DFT results

formula & symmetry & system & functional & remark & result \\
\hline
layered hexagonal (held flat) GaN with Be on 8.33% of the cation sites and Hf on 8.33% of the cation sites & - & stress-free, one quasi-random Ga40Be4Hf4N48 cell & LDA & not checked against measurements & cell parameter a 3.274 Å; c-axis lattice constant 4.700 Å \\
an O vacancy near the interface of HfO2 on Si(001) & - & 1.0 Å into the amorphous HfO2 from interface 2, the lower (001) face of Si against HfO2, total charge +1, reaction: H in the O vacancy → the vacancy + H on a nearby anion & HISS + transition-state theory with a kT/h prefactor & one path at one site in one model; not checked against measurements & log10(k_forward [s⁻¹]), ZPE included, at 125 °C -7.8; log10(k_forward [s⁻¹]), ZPE included, at 400 °C 0.9; log10(k_rev/s⁻¹) with zero-point energy correction at 125 °C 3.9; log10(k_rev/s⁻¹) with zero-point energy correction at 400 °C 7.8 \\
ordered Hf0.5Zr0.5O2 & Pc & (Ti_{Hf}–H_{i}) defect complex, polar orthorhombic phase, Hf and Zr in alternate (001) planes, charge -2, spin 1/2, about C1 symmetry, nucleus: O with 1 Ti at 2.05 Å, 2 Zr at 2.06 to 2.09 Å and 1 H at 2.32 Å, 2.05 Å from the atom with the most spin & r2SCAN on HSE06 geometries & - & CQ(¹⁷O) 1.23 MHz; ∫(ρ↑ − ρ↓) dV over the atom's Voronoi cell -0.007 electrons \\
hexagonal 4H-SiC(0001) with one OH per top-layer Si & - & ordered monolayer of the silanetriol C12H25F3O3Si (O-H* + R-Si(OH)3 → O-Si(OH)2R* + H2O, R = 12,12,12-trifluorododecyl), areal density 3.49 nm⁻², 2-molecule supercell & optB88-vdW on rev-vdW-DF2 geometries & this kind of calculation missed its lab check; on the hexagonally stacked one of this polytype's two terraces; such changes were mostly too negative; the silanes aren't cross-linked; the uncoated slab has two close forms, which differ in work function & work function change upon coating (vacuum level shift, no band bending) 2.12 eV \\
an extra B atom in amorphous TiN & - & mean over cells, without zero-point energy & r²SCAN & not checked against measurements; an unconverged hop may be higher; for H in metallic glasses such barriers are mostly above the measured ones; a learned potential made the glass & activation energy of permeation per atom, relative to α-rhombohedral B 2.35 eV \\
EtOH adsorbed on α-cristobalite SiO2(101) with 4.9 OCH3 per nm² & - & non-dissociative adsorption, θ = 0.61 nm⁻² & r2SCAN+rVV10 & distant slab atoms move, so it may depend on the cell's size & net atoms-in-molecules (Bader) charge on the adsorbate 0.00 e; vacuum energy level shift on adsorption 0.28 eV \\
TaN(001)–amorphous Al2O3–TaN(001) junction & - & model's 9 Ta atoms bonded to six N and one Ta in the electrode in a stack & PBEsol on r2SCAN geometries & atoms' shifts narrowly missed their lab check; one small model of the interface; the stack has a lower, rebuilt form & initial-state ⟨ΔEB⟩ of Ta 4f referenced to the mean line inside the electrode -0.35 eV; lowest Ta 4f binding energy shift in the initial-state approximation, relative to the average binding energy in the electrode interior -0.54 eV; maximum initial-state ΔEB(Ta 4f) relative to the mean EB inside the electrode -0.22 eV \\
H2O2-mediated oxidation of the silicon model compound Si(SiH3)2(OH)–H at the Si–H bond in aqueous solution & - & 3 additional explicit water molecules, 1 M etchant, stepwise oxidation & ωB97M-V/C-PCM//B3LYP-D4 & this method missed its lab check; in ωB97M-V/SMD it lies below a neighboring minimum, so is no barrier from that side & ΔG at 25 °C from the separated reactants to the first transition state (Si–O bond formation with hydrogen transfer) 71.9 kJ/mol \\
adsorbed CH2C(CH)CH2 on Al/Ru-terminated RuAl(110) & - & - & rev-vdW-DF2 & - & net QTAIM charge on the adsorbate -1.02 e; work function change upon adsorption at one adsorbate per 1.01 nm² -0.45 eV; highest harmonic vibrational frequency of the adsorbate 3089 cm-1 \\
adsorbed SiH4 → adsorbed SiH3 + adsorbed H on Ru(0001) bearing 3.1 Me-amd ligands per nm² & - & 1.59 nm² cell, Me-amd: N,N'-dimethylacetamidinate & rev-vdW-DF2 & - & d(Si–H) at the transition state for the bond being cleaved 2.02 Å; magnitude of the TS imaginary frequency with the slab atoms held fixed 215 cm-1; net Bader charge of the adsorbate at the transition state 0.12 e; E_ZPE(TS) − E_ZPE(IS) -0.02 eV \\
non-crystalline Ga-Zn oxide of metal composition Ga:Zn = 5:1 & - & O atom (bonded to 2 Ga and 1 Zn; 2.79 Å from the defect) at an O vacancy holding one H (charge -1; as H on metal; the missing O was bonded to 3 Ga; nearest metals Ga at 1.8 Å, Ga at 1.8 Å, Ga at 2.5 Å, Ga at 3.4 Å and Ga at 3.7 Å) & r²SCAN & such values missed their lab check; a learned potential made the glass; metals trap two of the electrons & ¹⁷O C_Q 5.95 MHz; η (EFG) 0.37 \\
baddeleyite-type hafnium oxide & - & (Sc_{Hf}–Ti_{Hf}) defect complex, charge 0, spin 1/2, about C1 symmetry, nucleus: Sc with 7 O at 2.12 to 2.32 Å, part of the defect, 2.19 Å from the atom with the most spin & PBEsol on HSE06 geometries & not checked against measurements; a lower, rearranged state exists & CQ(⁴⁵Sc) 13.9 MHz \\
amorphous In-Zn oxide (In:Zn = 2:1) & - & O atom (bonded to 3 In and 1 Zn; 2.66 Å from the defect) at interstitial H (charge +1; as a hydroxyl; nearest metals Zn at 2.3 Å, In at 2.6 Å, In at 2.7 Å, In at 2.7 Å and In at 2.8 Å) & LAK on r2SCAN geometries & such values missed their lab check; a learned potential made the glass; the structure isn't a minimum in HSE06 & ¹⁷O C_Q 1.94 MHz \\
clean Cu(111) + 13.7 S/nm² & - & recoil ejection of S from the surface, T = 0 K, cell area A = 0.66 nm², E_recoil = 7.492 eV, outward and ⊥ surface, outermost S bound to 4 substrate Cu atoms, single trajectory & r2SCAN molecular dynamics & - & ΔPE at 8.14 fs 0.87 eV; ΔPE at 17.31 fs 2.77 eV; ΔPE at 26.71 fs 4.31 eV; ΔPE at 42.14 fs 5.40 eV; ΔPE at 63.4 fs 5.73 eV; ΔPE at 88.88 fs 5.93 eV \\
wurtzite zinc oxide & - & (Ag_{Zn}–Sn_{Zn}) defect complex, charge +2, spin 1/2, about C1 symmetry, nucleus: O with 2 Zn at 1.95 to 1.99 Å, 1 Ag at 2.08 Å and 1 Sn at 2.15 Å, 2.08 Å from the atom with the most spin & HSE06 & - & isotropic ¹⁷O hyperfine constant A_iso -14.6 MHz; A_dip(¹⁷O) (A∥ = A_iso + 2A_dip) -14.4 MHz; CQ(¹⁷O) -0.72 MHz; quadrupole asymmetry parameter 0.88; ∫(ρ↑ − ρ↓) dV over the atom's Voronoi cell 0.083 electrons; integrated s spin density inside the atomic PAW sphere 0.002 electrons \\
2H-WS2 (P63/mmc) with Mn on 4.17% of the W sites (7.7×10²⁰ cm⁻³) & - & bulk layered crystal, periodic array of neutral dopants, at the undoped r2SCAN+rVV10 lattice, site symmetry mm2, no spin-orbit coupling & TASK on r2SCAN+rVV10 geometries & not checked against measurements; another form is close in energy, and other methods may prefer it; the valence band edge is ill-defined & ε̄_d(min) − EV of the Mn d level in the conduction band, minority spin 1.91 eV; bottom of the minority-spin manganese d level in the conduction band above the valence band edge 1.26 eV; top of the minority-spin-channel Mn d band inside the conduction band, referenced to the VBM 2.29 eV; occupancy of the minority-spin Mn d resonance in the conduction band 0.0 %; Mn site projection of the spin-minority Mn d-derived conduction-band state 44 % \\